Computed values

transition-state theory on ωB97M-V//r2SCAN+rVV10 (no better than guessing on published processes) predicts that the initial uptake of Ge2H6 with no inhibitor on hydrogen-terminated silicon (100) (2×1, one hydrogen per dimer atom) compared to amorphous SiO₂ with 4.1 OH groups per square nanometer (precursor pressure of 10 Pa) (remark: r2SCAN+rVV10 missed its lab check on sticking probabilities; first steps on ideal surfaces, not a film's selectivity; one patch of a glass that a learned potential made; the slab has a lower form; this approach missed its lab check on selectivity) has a log10 of the uptake rate on H-terminated Si over that on SiO2 (400 °C) of -5.7, a log10 of the uptake rate on H-terminated Si over that on SiO2 (500 °C) of -4.8 and a log10 of the uptake rate on H-terminated Si over that on SiO2 (600 °C) of -4.2.